Calculated properties

MACE-MPA-0 (machine-learned potential) run on Rh-Pt-Ni compound RhPt₅Ni₄ in P4/mmm, #123 finished: bulk modulus = 227 GPa
PET-MAD-S 1.6 (machine-learned potential) run on ZrNbCAs in P3m1 finished: bulk modulus = 166 GPa
MACE-MPA-0 (machine-learned potential) run on Pb3Cd2S5 in R-3m finished: bulk modulus = 58 GPa
SevenNet-0 (machine-learned potential) run on barium calcium bismuth bromide (BaCaBiBr) in R-3m, #166 finished: bulk modulus = 27 GPa
MACE-MPA-0 (machine-learned potential) run on cadmium indium oxide (Cd₂In₂O₅) in R3m, #160 finished: bulk modulus = 117 GPa
DFT-HSE06 run on LaTiNbO6 in P-31c finished: bulk modulus = 152 GPa
PET-OMat-S (machine-learned potential) run on indium aluminum antimonide (InAl₄Sb₅) in Imm2, #44 finished: bulk modulus = 45 GPa
rev-vdW-DF2 run on lithium molybdenum telluride (Li₂MoTe₄) in I-42m, #121 finished: bulk modulus = 13 GPa
PET-OMat-S (machine-learned potential) run on Ir-Ga-Al compound IrGa₂Al₆ in P-62m, #189 finished: bulk modulus = 85 GPa
MACE-MPA-0 (machine-learned potential) run on Fe-Co-Pd-Ni compound Fe₆Co₂PdNi in P4mm, #99 finished: bulk modulus = 187 GPa
DFT-PBEsol run on zinc palladium boride (Zn₂Pd₆B) in Fm-3m, #225 finished: bulk modulus = 181 GPa
PET-OMAD-S (machine-learned potential) run on indium tin antimonide (InSnSb) in R3m, #160 finished: bulk modulus = 34 GPa
DFT-r2SCAN run on Ba4AsTe2Br in I4/mmm, on the lattice of Ba4SbTe2Br finished: bulk modulus = 24 GPa
PET-MAD-S 1.6 (machine-learned potential) run on In-Sc-Pt-Ga compound InScPt₂Ga₂ in P-3m1, #164 finished: bulk modulus = 112 GPa
SevenNet-0 (machine-learned potential) run on CePtSi in P63/mmc, on the lattice of CeNiSi finished: bulk modulus = 172 GPa
rev-vdW-DF2 run on O2 Pb1 S2 Sr1 Zn2 in P3m1, #156 finished: bulk modulus = 69 GPa